Calculated properties

compound  symmetry  system  theory  remark  result
interstitial H defect in the near-interface region of a SiO2/4H-SiC(1-100) stack  -  host a-SiO2, depth from interface 2: 5.6 Å, bonded neighbors: 1 O at q = +1, 1 O at q = -1  hybrid DFT (HSE06)  one site in one model; one charge is only metastable; includes a wider rearrangement of the stack; its rebonding leaves an atom further out short of a bond; involves a charge that breaks a bond of the interface's own; the H stays a proton, with its electrons on the stack's own atoms; not converged with the cell's size; its depth differs with its charge; this method missed its lab check  transition level above valence band of 4H-SiC (0/-1) -0.34 eV; transition level below conduction band of 4H-SiC (0/-1) 3.47 eV; transition level above valence band of amorphous SiO2 (0/-1) 2.01 eV; transition level below conduction band of amorphous SiO2 (0/-1) 5.46 eV
Si0.75Ge0.25(110) strained to Si, with nitrided SiO2 on top  -  O atom (bonded to 2 Si at 1.61 to 1.66 Å with an angle of 145°; 3.4 Å from the defect's centre; 0.5 Å into the amorphous SiO2 from the interface) at a Si dangling bond (backed by two Si and one Ge) (charge 0; spin moment 1 μB; 1.0 Å into the Si0.75Ge0.25 from the interface) in a stack  r2SCAN ΔSCF on HSE06 geometries  atoms' shifts narrowly missed their lab check; one small model of the interface; the mean of any spin-split line  core-level O 1s binding-energy shift (relative to the same atom without the defect) 0.00 eV
bixbyite diindium trioxide  Ia-3  ruthenium at the indium position, charge +1, spin 1, on the In site with 6 O at a mean 2.18 Å, about Ci symmetry, nucleus: In with 6 O at 2.12 to 2.29 Å, 3.34 Å from the atom with the most spin, mean of 2 alike  r2SCAN on HSE06 geometries  -  net spin on the atom (in its Voronoi cell) 0.010 electrons
solid C4ClF10Sb (SMILES FC(F)(F)[C](F)(F)[Sb]([Cl])[C](F)(F)C(F)(F)F)  -  molecular crystal, space group P21/c, Z = 4 in the primitive cell  r2SCAN-D4//rev-vdW-DF2  the same calculation in rev-vdW-DF2 missed its lab check on differences between like compounds; melting and decomposition are ignored; the crystal's bond lengths may be wrong, to judge by measurements  log10 of the vapor pressure in Pa (-50 °C) 0.6; log10 of the vapor pressure in Pa (0 °C) 3.5; log10 of the vapor pressure in Pa (25 °C) 4.6; log10 of the vapor pressure in Pa (50 °C) 5.6; sublimation temperature at a vapor pressure of 1 Torr 247 K